DFT results

1. Pb2O3 in P21/c, monoclinic, at 12 GPa: DFT (r2SCAN) (remark: without LO-TO splitting) highest zone-center phonon frequency 634 cm⁻¹